crystal & system & method & remark & solution energy (taking up fluorite CeO2 and giving off monoclinic HfO2) [eV per Ce] & change on doping in the vacuum-level step (face with the higher vacuum level before doping minus face with the lower vacuum level before doping) [eV] \\
\hline
a free-standing (001) film of 6 cation layers cut from monoclinic (P21/c) Hf0.5Zr0.5O2 & Hf and Zr in alternate planes, 2×1 cell, bare, doped with 1 Ce for Hf per 53 Å² cell, dopants in the second cation layer at the face with the lower vacuum level before doping & PBEsol on r²SCAN+rVV10 geometries & not checked against measurements & 0.602 & 0.00 \\